{"compound": "wurtzite aluminium nitride", "space_group": "#186", "system": "Hf_Al-Ti_Al pair, charge -1, spin 3/2, about C1 symmetry, nucleus: Al with 4 N at 1.82 to 1.91 Å, 3.18 Å from the atom with the most spin", "method": "PBEsol on HSE06 geometries", "remark": "the ground state is unsure", "²⁷Al nuclear quadrupole coupling constant (NQCC) [MHz]": -4.16, "Voronoi atomic spin population ρ [electrons]": 0.014}
{"compound": "sapphire (aluminum(III) oxide)", "system": "Ga_Al-V_Al pair, charge -1, spin 1, about C1 symmetry, nucleus: Al with 6 O at 1.83 to 1.96 Å, 8.25 Å from the atom with the most spin", "method": "DD-PBE0 on HSE06 geometries", "²⁷Al nuclear quadrupole coupling constant (NQCC) [MHz]": -1.98, "Voronoi atomic spin population ρ [electrons]": -0.007}